DFT results

[PBEsol] Hg₂SSe [Pmc2₁, No. 26], (110) facet, 11.0 Å thick film: E_vac − E_VBM = 5.39 eV
[PBE+D3(BJ)] Zn₃SSe₂ [Cmc2₁, No. 36], (100) facet, 17.6 Å thick film: E_vac − E_VBM = 5.80 eV
[PBE] Cd₅S₃SeTe [R3m, No. 160], (112̄0) facet, 4.2 Å thick film: E_vac − E_VBM = 5.73 eV
[revPBE+D3(BJ)] Cu₂ZnPbS₄ [I4̄, No. 82], (100) facet, 5.5 Å thick film: E_vac − E_VBM = 4.93 eV
[HSE06@PBE] Zn₃SO₂ [Cmc2₁, No. 36], (110) facet, 5.1 Å thick film: E_vac − E_VBM = 7.38 eV
[HSEsol] Zn2SeTe [P3m1], (11-20) surface, 8.3 Å film: E_vac − E_VBM = 6.10 eV
[HSE06@PBE] Cd₂ZnS₂Se [Imm2, No. 44], (010) facet, 18.2 Å thick film: E_vac − E_VBM = 6.38 eV
[PBEsol] Au₄NI [I4̄m2, No. 119], (100) facet, 3.6 Å thick film: E_vac − E_VBM = 4.52 eV
[PBE] LiCa₄GaAs₄ [Cm, No. 8], (010) facet, 4.2 Å thick film: E_vac − E_VBM = 4.48 eV
[PBE+D2] CdI2-type MgBr₂ [P3̄m1, No. 164], nanosheet, 2-layer-thick film: E_vac − E_VBM = 7.32 eV
[PBEsol+D3(BJ)] BiSbTe₃ [P2₁/m, No. 11], nanosheet, 1-layer-thick film: E_vac − E_VBM = 5.00 eV
[PBE] beta-GaAlO₃, (001) facet, 11.1 Å thick film: E_vac − E_VBM = 6.64 eV